Computed values

r²SCAN+rVV10 gives PtSe₂Br₂ (C2/m) an EFG Vzz (Se) of 29.5 ×10²¹ V/m², an EFG asymmetry (Se) of 0.50, an EFG Vzz (Br) of 58.9 ×10²¹ V/m², an EFG asymmetry (Br) of 0.11, an absolute value of eQV_zz/h at the bromine nucleus of 439 MHz and a frequency of the uppermost Br NQR line of 220 MHz.
r2SCAN gives Y₄AlN₃ (P6₃/mmc) an EFG Vzz (Al) of -6.45 ×10²¹ V/m², an EFG asymmetry (Al) of 0.00, an absolute value of eQV_zz/h at the aluminum nucleus of 22.9 MHz and a frequency of the uppermost Al NQR line of 6.86 MHz.
r²SCAN+rVV10 gives C5H9NO5Rh (P-1) an EFG Vzz (N) of -7.23 ×10²¹ V/m², an EFG asymmetry (N) of 0.08, an absolute value of eQV_zz/h at the nitrogen nucleus of 3.58 MHz, a frequency of the uppermost N NQR line of 2.76 MHz, an EFG Vzz (Rh) of -7.86 ×10²¹ V/m² and an EFG asymmetry (Rh) of 0.04.
r²SCAN+rVV10 gives RbGa2I8 (C2/m) an EFG Vzz (Rb) of -2.39 ×10²¹ V/m², an EFG asymmetry (Rb) of 0.06, an absolute value of eQV_zz/h at the rubidium nucleus of 7.73 MHz, a frequency of the uppermost Rb NQR line of 3.87 MHz, an EFG Vzz (Ga) of 4.09 ×10²¹ V/m² and an EFG asymmetry (Ga) of 0.19.